4H-SiC, Mg dopant on a Si site paired with the F interstitial (Mg_Si–F_i), 4H polytype, charge 0, spin 1/2, on the quasi-cubic site of Si, about Cs symmetry, nucleus: C with 4 Si at 1.86 to 1.89 Å, 2.92 Å from the atom with the most spin, mean of 2 alike / DD-PBE0 on HSE06 geometries / ¹³C isotropic hyperfine parameter a_iso 5.06 MHz / axial component b of the carbon-13 hyperfine tensor (A∥ = a + 2b) 2.44 MHz / integrated spin magnetization in the atom's Voronoi volume 0.018 electrons
diamond (C), substitutional Ge paired with substitutional O (Ge_C–O_C), charge -1, spin 1/2, about C1 symmetry, nucleus: C with 3 C at 1.47 to 1.55 Å and 1 Ge at 2.24 Å, 2.94 Å from the atom with the most spin / PBEsol on HSE06 geometries / ¹³C isotropic hyperfine parameter a_iso 39.9 MHz / axial component b of the carbon-13 hyperfine tensor (A∥ = a + 2b) 7.37 MHz / integrated spin magnetization in the atom's Voronoi volume 0.064 electrons